Ag3In (P-3m1, No. 164), (0001) in-plane biaxial strain of +1.2% / WC / average DOS within approximately ±0.2 eV of the Fermi level 0.280 states/eV per atom / mean Fermi speed 11.36 10⁵ m/s
C15 CaAl2 (Fd-3m) / LDA / average DOS within approximately ±0.2 eV of the Fermi level 0.477 states/eV per atom
In2CuSn (C2/m, No. 12), under 1 GPa pressure / PBEsol+D3(BJ) / average DOS within approximately ±0.2 eV of the Fermi level 0.377 states/eV per atom / mean Fermi speed 11.43 10⁵ m/s
Fe4CoNi (Pm, No. 6) / GGA-PBE / average DOS within approximately ±0.2 eV of the Fermi level 0.884 states/eV per atom / spin polarization around the Fermi energy -41.20 % / maximum site-projected spin moment 2.547 μB
NbC (P-6m2) / rSCAN / average DOS within approximately ±0.2 eV of the Fermi level 0.783 states/eV per atom / mean Fermi speed 3.734 10⁵ m/s
Ti4AlGeC2 (P-6m2, No. 187), (0001) in-plane biaxial strain of +2.4% / GGA-PBEsol / average DOS within approximately ±0.2 eV of the Fermi level 0.390 states/eV per atom / energy relative to the unstrained structure 16.17 meV atom⁻¹ / half-trace of the in-plane stress tensor (compression negative) 7.670 GPa
TaNb4N5 (C2/m) / optB88-vdW / average DOS within approximately ±0.2 eV of the Fermi level 0.405 states/eV per atom
NbSnSSe3, sheet / revPBE / average DOS within approximately ±0.2 eV of the Fermi level 0.410 states/eV per atom
LaCu2 (P6/mmm, No. 191), under 3 GPa pressure / GGA-PBEsol / average DOS within approximately ±0.2 eV of the Fermi level 0.574 states/eV per atom / mean Fermi speed 5.419 10⁵ m/s
B1 TaC / r²SCAN / average DOS within approximately ±0.2 eV of the Fermi level 0.320 states/eV per atom / mean Fermi speed 9.402 10⁵ m/s
PtCoSi2 (Pmn21) / LDA (VWN) / average DOS within approximately ±0.2 eV of the Fermi level 0.212 states/eV per atom
PtGa (P213) / GGA-PBE / average DOS within approximately ±0.2 eV of the Fermi level 0.232 states/eV per atom
La2NP (R-3m, No. 166), (0001) in-plane biaxial strain of -3% / vdW-DF2 (remark: doubtful) / average DOS within approximately ±0.2 eV of the Fermi level 0.111 states/eV per atom
CuMgO2 (P-6m2, No. 187) / PBE+D3(BJ) / average DOS within approximately ±0.2 eV of the Fermi level 0.452 states/eV per atom / mean Fermi speed 2.963 10⁵ m/s
Ni2GeSi (P21, No. 4), (001) in-plane biaxial strain of +2% / LDA / average DOS within approximately ±0.2 eV of the Fermi level 0.381 states/eV per atom
In2NP (P-6m2) / r2SCAN+rVV10 (remark: doubtful) / average DOS within approximately ±0.2 eV of the Fermi level 0.134 states/eV per atom
CuO (Cmce, No. 64), (001) in-plane biaxial strain of -2.4% / LDA / average DOS within approximately ±0.2 eV of the Fermi level 0.799 states/eV per atom
Pd6Ge2Si (P-62m, No. 189), (0001) in-plane biaxial strain of +3.6% / GGA-PBE / average DOS within approximately ±0.2 eV of the Fermi level 0.265 states/eV per atom / half-trace of the in-plane stress tensor (compression negative) 3.224 GPa
Cu3S2Se (P3m1, No. 156), under 3 GPa pressure / GGA-PBEsol / average DOS within approximately ±0.2 eV of the Fermi level 0.765 states/eV per atom / G_Hill 11.35 GPa / Young's modulus E in the Hill approximation 32.85 GPa / elastic modulus C11 125.3 GPa / elastic modulus C12 100.0 GPa / elastic modulus C13 89.56 GPa
B2 RuGa / LAK / average DOS within approximately ±0.2 eV of the Fermi level 0.897 states/eV per atom / mean Fermi speed 4.784 10⁵ m/s
Ga3AsSb2 (P3m1, No. 156) / GGA-PBEsol (remark: doubtful) / average DOS within approximately ±0.2 eV of the Fermi level 0.034 states/eV per atom
Zn2PbSb (Pm, No. 6) / LDA / average DOS within approximately ±0.2 eV of the Fermi level 0.406 states/eV per atom / mean Fermi speed 9.317 10⁵ m/s
In5Sn (R32, No. 155) / PBE+D3(BJ) / average DOS within approximately ±0.2 eV of the Fermi level 0.515 states/eV per atom
B2 YMg (Pm-3m) / rSCAN / average DOS within approximately ±0.2 eV of the Fermi level 1.135 states/eV per atom / mean Fermi speed 3.372 10⁵ m/s
TaTiCN (P4/mmm, No. 123) / GGA-PBEsol / average DOS within approximately ±0.2 eV of the Fermi level 0.337 states/eV per atom / mean Fermi speed 8.097 10⁵ m/s
AgWO3 (Pm-3m, No. 221) / r2SCAN+D3(BJ) / average DOS within approximately ±0.2 eV of the Fermi level 0.220 states/eV per atom
Co2PtNi2 (R3m, No. 160), (0001) in-plane biaxial strain of +2.4% / r²SCAN / average DOS within approximately ±0.2 eV of the Fermi level 1.096 states/eV per atom / spin polarization around the Fermi energy -74.47 % / maximum site-projected spin moment 2.007 μB
Ni2Cu3 (C2/m, No. 12), (001) in-plane biaxial strain of -2% / GGA-PBE (remark: doubtful) / average DOS within approximately ±0.2 eV of the Fermi level 0.748 states/eV per atom
Mn3GaN (Pm-3m, No. 221) / r²SCAN / average DOS within approximately ±0.2 eV of the Fermi level 0.632 states/eV per atom / spin polarization around the Fermi energy -36.95 % / maximum site-projected spin moment 2.883 μB; vs experiment: ordered moment = 2.34 μB (cubic, for Mn, 4.2 K)
Pb5C4Ge (R3m, No. 160) / rVV10 / average DOS within approximately ±0.2 eV of the Fermi level 0.281 states/eV per atom
CaPbNb2O6 (P4mm, No. 99) / GGA-PBE / average DOS within approximately ±0.2 eV of the Fermi level 0.303 states/eV per atom
ScGa2P2As (P-6m2, No. 187) / PBE+D3(BJ) / average DOS within approximately ±0.2 eV of the Fermi level 0.135 states/eV per atom